EuZn2CSe (P3m1), -1% biaxial strain in the (0001) plane
functional: MACE-MPA-0 (machine-learned potential)
energy relative to the unstrained structure: 1.377 meV atom⁻¹
average in-plane stress (tensile positive): -1.253 GPa

rhombohedral ScAlO₃ (R3m)
functional: MACE-MPA-0 (machine-learned potential)
lowest Γ-point phonon frequency excluding acoustic modes (imaginary reported as negative): -67.65 1/cm

Cu3TaTe4 (P-43m)
functional: PET-OMAD-S+D3(BJ) (machine-learned potential)
volume per atom: 23 A^3/atom

trigonal Mg₄GeSiO₈ (P3m1), -1.5% biaxial strain in the (0001) plane
functional: GGA-PBE
energy relative to the unstrained structure: 3.843 meV atom⁻¹
average in-plane stress (tensile positive): -3.460 GPa

orthorhombic CaZn₄Cu (Cmmm), -0.75% biaxial strain in the (001) plane
functional: PET-MAD-S 1.6 (machine-learned potential)
volume per atom: 16 A^3/atom

monoclinic W₂Mo₂SeTe₇ (Pm), -1.5% uniaxial strain along [010]
functional: HSE06@PBE
calculated minimum direct band gap: 1.280 eV

cubic Al₃In (Pm-3m), -0.75% biaxial strain in the (111) plane
functional: DFT-LDA
remark: without LO-TO splitting
ω_max(Γ): 256 1/cm

monoclinic Pd₂GeSi (P2₁/m)
functional: RPBE
DOS within ~0.2 eV of E_F: 0.281 states/eV per atom

tetragonal HfZrO₄ (P-4m2), +0.8% uniaxial strain along [001]
functional: SevenNet-l3i5 (machine-learned potential)
volume per atom: 12 A^3/atom

rhombohedral GeS (R3m)
functional: GGA-PBE
second-order elastic constant C33: 36.80 GPa
second-order elastic constant C44: 36.29 GPa
Poisson's ratio (Voigt–Reuss–Hill average): 0.213
longitudinal acoustic velocity (polycrystalline average): 4.299 km/s
transverse acoustic velocity v_T in polycrystalline form: 2.595 km/s
Debye temperature derived from elastic moduli: 309.4 K

NbWSe4 (Cm)
functional: RPBE
remark: doubtful: it includes the strain energy of another functional's geometry
ΔE_f: -0.6 eV/atom

cubic BaSrHfZrO₆ (F-43m), +2% biaxial strain in the (001) plane
functional: SevenNet-l3i5 (machine-learned potential)
energy relative to the unstrained structure: 12.22 meV atom⁻¹
average in-plane stress (tensile positive): 6.354 GPa

monoclinic ZnWO₄, +1% biaxial strain in the (100) plane
functional: GGA-PBE
remark: doubtful
m_e*: 1.33 m_e

cubic AgCu₂In (F-43m), at 2 GPa
functional: GGA-PBEsol
calculated bandgap: 0.0 eV

Cd4SeSTe2 (P4/mmm)
functional: PET-OMat-S (machine-learned potential)
volume per atom: 26 A^3/atom

tetragonal Cs₃BrI₂ (P4/mmm)
functional: GGA-PBEsol
directionally averaged hole effective mass (harmonic mean): 1.029 m_e
G_VRH: 8.10 GPa
VRH Young's modulus: 20.29 GPa
second-order elastic constant C11: 26.91 GPa
second-order elastic constant C12: 6.81 GPa

Ge3Si3N8 (R3), -1.6% biaxial strain in the (0001) plane
functional: PET-MAD-S 1.6 (machine-learned potential)
volume per atom: 10 A^3/atom

monoclinic CsCrBr₃ (C2/m)
functional: r²SCAN
net magnetic moment μ: 0.8 Bohr magnetons per atom

monoclinic Sc₄InAlN₆ (C2/m), -2% uniaxial strain along [001]
functional: GGA-PBE
maximum distance from Sc to its first-shell neighbors: 2.301 Å
mean ε_trans: 0.447 %

hexagonal Cu₂SeTe (P-6m2), -1.6% uniaxial strain along [0001]
functional: GGA-PBEsol
remark: without LO-TO splitting
ω_max(Γ): 203 1/cm

trigonal Ca₂PbCl₆ (P-3m1)
functional: GGA-PBE
remark: without LO-TO splitting
ω_max(Γ): 230 1/cm

K2TaNbO6 (P4mm), +2% biaxial strain in the (001) plane
functional: GW (G0W0 from PBE)
calculated bandgap: 2.4 eV
expt.: unstrained KTa0.5Nb0.5O3 (alloy): band gap 3.6 eV

tetragonal ZnHgTe₂ (P4/mmm)
functional: GGA-PBEsol
ΔE_f: -0.1 eV/atom

tetragonal Pb₂HfTiO₆ (P4mm), +1% biaxial strain in the (001) plane
functional: GGA-PBEsol
strain perpendicular to the (001) plane: -1.107 %